Simulation summary

Crystal  System  Theory  Remark  Bond length Ir-H [Å]  Shortest bond length Ir-Ir [Å]  Longest bond length Ir-Ir [Å]  Bond length Ir-Al (to the adsorbate) [Å]
bare Ir(111)  surface Ir atom (bonded to H and 9 Ir, and to Al of the adsorbate; 0.1 Å above the adsorbate-free surface's top heavy atom) beside the adsorbed product of the step AlHMe2 → AlMe2* + H*, coverage 0.98 per nm²  r2SCAN+rVV10  the product may have lower forms  1.80  2.72  2.80  2.46